Computed values

r²SCAN+rVV10 predicts that a free-standing rutile (P42/mnm) SnO2(100) slab with 10 cation layers (no adsorbates) (remark: not checked against measurements) has a spacing between cation layers 1 and 2 (counted from the surface, mean of both faces) of 2.404 Å, a spacing between cation layers 2 and 3 (counted from the surface, mean of both faces) of 2.378 Å, a spacing between cation layers 3 and 4 (counted from the surface, mean of both faces) of 2.378 Å, a spacing between cation layers 4 and 5 (counted from the surface, mean of both faces) of 2.378 Å and a spacing between cation layers 5 and 6 (counted from the surface, mean of both faces) of 2.378 Å.
r²SCAN+rVV10 gives a vacuum-separated HfO2 (100) slab containing 8 cation planes and constructed from the nonpolar orthorhombic structure (space group Pbcn) (indices defined for lattice constants 4.9, 5.7, 5.2 Å, nothing adsorbed) (remark: not checked against measurements) a spacing between cation layers 1 and 2 (counted from the surface, mean of both faces) of 2.435 Å, a spacing between cation layers 2 and 3 (counted from the surface, mean of both faces) of 2.458 Å, a spacing between cation layers 3 and 4 (counted from the surface, mean of both faces) of 2.453 Å and a spacing between cation layers 4 and 5 (counted from the surface, mean of both faces) of 2.455 Å.